First-principles data

the gas-phase dissociation VCl3(NCO) → VCl3 + NCO
functional: r2SCAN-D4//ωB97X-D3(BJ)
remark: not checked against measurements
dissociation energy at 0 K: 3.54 eV

Si(001)-(2×1):H surface with SB steps of the rebonded type, bare only at the reaction site, reaction AsH3(g) → AsH2* + H* (dissociative adsorption) at the two atoms of the upper terrace's last dimer (bare Si and bare Si), 4.73 nm² surface cell
functional: transition-state theory on HSE06-D3(BJ)//r2SCAN+rVV10
remark: r2SCAN+rVV10 missed its lab check on barriers
log10 of the rate in s⁻¹ per unoccupied site for gas-phase reactant at 1 Torr crossing the barrier at 400 °C: 4.4
log10 of the rate in s⁻¹ per unoccupied site for gas-phase reactant at 1 Torr crossing the barrier at 600 °C: 4.0
log10 of the rate in s⁻¹ per unoccupied site for gas-phase reactant at 1 Torr crossing the barrier at 800 °C: 3.8
log10 of the rate in s⁻¹ per unoccupied site for gas-phase reactant at 1 Torr crossing the barrier at 1000 °C: 3.7
log10 of the rate constant in s⁻¹ from the adsorbed state at 400 °C: 9.5
log10 of the rate constant in s⁻¹ from the adsorbed state at 600 °C: 10.2